Computed values

According to r²SCAN, CoTi4S8 in #12 has a volume of 18 Å^3/atom. At the r²SCAN level, a dilute V solute in YNiGa2 in #63 (remark: it replaces Ga; with a chemical potential of -0.81 eV for the replaced atom) shows an enthalpy of solution from the pure element of 0.68 eV. According to r²SCAN, a neutral calcium vacancy (VCa) in calcium metatantalate in #62 (calcium chemical potential at its upper limit) has a defect formation enthalpy ΔH_f of 11.5 eV. At the r²SCAN+rVV10 with HSE06 band edges level, substitutional tantalum on the molybdenum site (TaMo) in 2H-molybdenum ditelluride shows a (0/-1) thermodynamic transition level above the valence band edge of 0.08 eV and a (0/-1) thermodynamic transition level below the conduction band edge of 1.11 eV. According to r²SCAN with HSE06 band edges, substitutional aluminum on the hafnium site (AlHf) in HfSnO4 in #65 (remark: further charges may be stable) has a zero-phonon transition energy for electron capture by the q = 0 defect of 3.05 eV, a relaxation energy for electron capture in charge state 0 of 1.16 eV, an average phonon energy ⟨ħω⟩ for electron trapping at a defect of charge 0 of 57 meV, a HR factor S, lower limit (e⁻ capture, charge state 0) of 20.2, a classical barrier for nonradiative electron capture in the 0 charge state of 0.77 eV and an emission peak energy for radiative electron capture in charge state 0 of 1.89 eV. According to HSE06, the (01-1) facet of SrBi2B4O10 in #2 (terminated by O over O and Bi, from the bulk band edges) has an electron affinity of 2.2 eV. At the HSE06 level, interstitial argon (Ar_i) diffusion in strontium titanate in #140 (tetragonal, neutral) shows a migration energy in the (1 -1 0) plane of 0.82 eV. According to HSE06, Ge on Sc's site in thortveitite-type Sc2Ge2O7 in C2/m (remark: The perfect crystal gains by a distortion that a defect or a carrier set off in another calculation, so it is probably unstable at 0 K, and these numbers are for the undistorted form) has a (+1/-1) thermodynamic transition level above the valence band edge of 4.04 eV and a (+1/-1) thermodynamic transition level below the conduction band edge of 2.29 eV. According to r²SCAN+rVV10, the (100) facet of Pr2USe5 in #62 (terminated by half a plane of Se over U) has a vertical relaxation of surface selenium (negative towards the centre of the slab) of -0.11 Å. At the r²SCAN with HSE06 band edges level, interstitial calcium (Ca_i) in tetragonal garnet calcium metagermanate (at the chemical potential limit most favorable to the defect) shows a defect formation energy at mid-gap of 3.45 eV. According to r²SCAN, the (010) facet of Sc3AsSe2 in #71 (terminated by Sc3AsSe2 over Sc3AsSe2) has an E_surf of 0.6 J/m2. At the r²SCAN+U+rVV10 level, the (001) facet of lindbergite (MnC2O4·2H2O) (terminated by 2 O over CH2) shows a direction-averaged surface stress (tensile positive) of 0.6 N/m.